Simulation summary

crystal & symmetry & case & theory & remark & result \\
\hline
GaO₈V₂Y & I-4 & on the lattice of YScV2O8 & r2SCAN+D3(BJ)-ATM & - & frequency of the lowest Γ-point optical mode (negative values denote imaginary frequencies) -109.0 cm-1; one-third of the trace of the high-frequency dielectric tensor 5.419; polarization-averaged long-wavelength refractive index 2.328; optical anisotropy Δn (n_e − n_o) -0.186 \\
ordered MgSe₀.₅Te₀.₅ & I-42d & - & PBEsol & - & frequency of the lowest Γ-point optical mode (negative values denote imaginary frequencies) 58.54 cm-1; direction-averaged lattice contribution to the thermal conductivity at room temperature 7.188 W/(m K); basal-plane (⊥ c) lattice thermal conductivity at room temperature 7.218 W/(m K); c-axis lattice thermal conductivity at room temperature 7.129 W/(m K); mean phonon thermal conductivity κ_ph at room temperature, excluding phonon-isotope scattering 7.421 W/(m K) \\
HMg₂P & R-3m & - & PBEsol & - & frequency of the lowest Γ-point optical mode (negative values denote imaginary frequencies) -266.9 cm-1 \\
Be₄MgS₂Se₃ & Imm2 & - & PBEsol & - & frequency of the lowest Γ-point optical mode (negative values denote imaginary frequencies) 58.84 cm-1; one-third of the trace of the high-frequency dielectric tensor 5.660; polarization-averaged long-wavelength refractive index 2.379 \\
GaInLi₂Se₄ & I-4 & - & r2SCAN+D3(BJ) & - & frequency of the lowest Γ-point optical mode (negative values denote imaginary frequencies) 68.34 cm-1; one-third of the trace of the high-frequency dielectric tensor 5.371; polarization-averaged long-wavelength refractive index 2.317; optical anisotropy Δn (n_e − n_o) 0.077 \\
AgNi₂S₄V & P-42m & +1.2% uniaxial strain along [110] & PBEsol & - & frequency of the lowest Γ-point optical mode (negative values denote imaginary frequencies) 63.46 cm-1 \\
cadmium chloride (CdCl₂) & P4₂/mnm & - & PBEsol & - & frequency of the lowest Γ-point optical mode (negative values denote imaginary frequencies) -31.59 cm-1 \\
CoLi₂O₂S₂Sr₂ & I4/mmm & - & MACE-MPA-0 (machine-learned potential) & doubtful: it relaxed to a cell whose proportions differ from the given one's by over 8% & frequency of the lowest Γ-point optical mode (negative values denote imaginary frequencies) 77.72 cm-1 \\
AsBaGeRh₂ & I4mm & +3% biaxial strain in the (001) plane, other dimensions held & HSE06 & - & frequency of the lowest Γ-point optical mode (negative values denote imaginary frequencies) 67.52 cm-1 \\
HfS₂Se₂Sn & Cm & - & r2SCAN+D3(BJ) & - & frequency of the lowest Γ-point optical mode (negative values denote imaginary frequencies) 51.14 cm-1 \\
Mg2AsN3 & Cmc21 & - & r2SCAN & - & frequency of the lowest Γ-point optical mode (negative values denote imaginary frequencies) 189.9 cm-1; direction-averaged lattice contribution to the thermal conductivity at room temperature 42.11 W/(m K); mean phonon thermal conductivity κ_ph at room temperature, excluding phonon-isotope scattering 43.40 W/(m K) \\
AsAuLa & P6₃/mmc & on the lattice of LaPdAs & SevenNet-l3i5 (machine-learned potential) & - & frequency of the lowest Γ-point optical mode (negative values denote imaginary frequencies) -43.98 cm-1 \\
silver tungsten sulfide (Ag₂WS₄) & I-42m & +3% uniaxial strain along [100] & LDA & - & frequency of the lowest Γ-point optical mode (negative values denote imaginary frequencies) 53.51 cm-1 \\
Ga₅InP₅Sb & P3m1 & - & PBEsol & - & frequency of the lowest Γ-point optical mode (negative values denote imaginary frequencies) 34.90 cm-1 \\
S₆Sn₂Zr & R-3 & on the lattice of ZrSn2Se6 & LDA & - & frequency of the lowest Γ-point optical mode (negative values denote imaginary frequencies) -48.96 cm-1 \\
calcium tungstate (CaWO₄) & I4₁/a & -1.5% uniaxial strain along [001] & PBEsol & - & frequency of the lowest Γ-point optical mode (negative values denote imaginary frequencies) 79.81 cm-1 \\
As₂CsKO₄ & C2 & - & r2SCAN & - & frequency of the lowest Γ-point optical mode (negative values denote imaginary frequencies) -55.05 cm-1; one-third of the trace of the high-frequency dielectric tensor 3.117; polarization-averaged long-wavelength refractive index 1.766 \\
AgCu3In2 & P3m1 & - & PBEsol & - & frequency of the lowest Γ-point optical mode (negative values denote imaginary frequencies) 41.35 cm-1 \\
MgZn2S3 & P3m1 & at 2 GPa & PBEsol & - & frequency of the lowest Γ-point optical mode (negative values denote imaginary frequencies) 56.97 cm-1; direction-averaged lattice contribution to the thermal conductivity at room temperature 17.22 W/(m K); basal-plane (⊥ c) lattice thermal conductivity at room temperature 19.15 W/(m K); c-axis lattice thermal conductivity at room temperature 13.36 W/(m K); mean phonon thermal conductivity κ_ph at room temperature, excluding phonon-isotope scattering 18.10 W/(m K) \\
C₃Ca₃Se & P-6m2 & - & r2SCAN & - & frequency of the lowest Γ-point optical mode (negative values denote imaginary frequencies) 88.63 cm-1 \\
Ga₂VZn & P4/mmm & - & PBEsol & - & frequency of the lowest Γ-point optical mode (negative values denote imaginary frequencies) 150.2 cm-1 \\
diamond cubic tin & - & +1% biaxial strain in the (110) plane & PET-OMat-S (machine-learned potential) & - & frequency of the lowest Γ-point optical mode (negative values denote imaginary frequencies) 173.6 cm-1 \\
VPdNi2Ge2 & P4mm & - & PET-OMAD-S (machine-learned potential) & - & frequency of the lowest Γ-point optical mode (negative values denote imaginary frequencies) 83.97 cm-1 \\
Rb2Ag2ThO4 & C2/m & - & r2SCAN & - & frequency of the lowest Γ-point optical mode (negative values denote imaginary frequencies) 50.42 cm-1; one-third of the trace of the high-frequency dielectric tensor 4.039; polarization-averaged long-wavelength refractive index 2.010 \\